Calculated properties

A Co interstitial defect in ordered Ge<sub>0.25</sub>Si<sub>0.75</sub> (P-4m2) (alloy with an ordered atomic arrangement) was studied in r2SCAN with HSE06 band edges (remark: a lower state may be missing; less sure for a partly filled d or f shell; this method missed its lab check), where its transition level above valence band (+1/0) equals 0.77 eV and its transition level below conduction band (+1/0) equals 0.15 eV.

the adsorbed Sn atom on suspended monolayer SnS with the puckered, black-phosphorus-like structure was studied in r2SCAN+rVV10 (remark: such values missed their lab check), where its transition level above valence band (0/-1) equals 1.51 eV, its transition level below conduction band (0/-1) equals 0.36 eV and its transition level relative to the vacuum level (0/-1) equals -3.44 eV.

Within DD-RSH-CAM, an Ag-on-Si substitution in zinc-blende Ge<sub>0.5</sub>Si<sub>0.5</sub> (F-43m) (remark: less sure for a partly filled d or f shell) is found to have a transition level above valence band (+1/0) of 0.27 eV, a transition level below conduction band (+1/0) of 0.74 eV, a transition level above valence band (0/-1) of 0.63 eV and a transition level below conduction band (0/-1) of 0.38 eV.

A Cr interstitial defect in rhombohedral Bi<sub>2</sub>Te<sub>3</sub> was studied in r2SCAN+rVV10 with HSE06 band edges (remark: a lower state may be missing; spin-orbit coupling matters here, and is left out; less sure for a partly filled d or f shell; a charge may not be stable; this method missed its lab check), where its transition level above valence band (+3/+2) equals 0.16 eV and its transition level below conduction band (+3/+2) equals 0.68 eV.

Within r2SCAN+rVV10 with HSE06 band edges, interstitial Mo in In4AsP3 (P-43m) (an ordered alloy) (remark: a lower state may be missing; less sure for a partly filled d or f shell; a charge may not be stable; an unsure finite-size correction) is found to have a transition level above valence band (+4/+3) of 0.08 eV and a transition level below conduction band (+4/+3) of 1.07 eV.

Within r2SCAN+rVV10, Os substituting for W in free-standing monolayer 2H-WSe<sub>2</sub> (remark: such values missed their lab check) is found to have a transition level above valence band (+2/+1) of -0.21 eV, a transition level below conduction band (+2/+1) of 1.91 eV, a transition level relative to the vacuum level (+2/+1) of -5.55 eV, a transition level above valence band (+1/0) of 0.57 eV, a transition level below conduction band (+1/0) of 1.13 eV and a transition level relative to the vacuum level (+1/0) of -4.77 eV.

A S-on-O substitution in sapphire (Al<sub>2</sub>O<sub>3</sub>) (N↑ − N↓ equivalent to 1 μB at q = +1 and 0 μB at q = 0) was studied in DFT-HSE06 (remark: one charge is never the lowest (negative U)), where its transition level above valence band (+1/0) equals 1.76 eV and its transition level below conduction band (+1/0) equals 6.35 eV.

Within DFT-HSE06, B on Si's site next to a vacancy of Si in diamond cubic Si (Fd-3m) (in its lowest form at each charge) (remark: the spin is unsure) is found to have a transition level above valence band (0/-1) of 0.76 eV, a pressure coefficient of the transition level's height above the valence band (0/-1) of 11 meV/GPa and a pressure coefficient of the transition level's depth below the conduction band (0/-1) of -28 meV/GPa.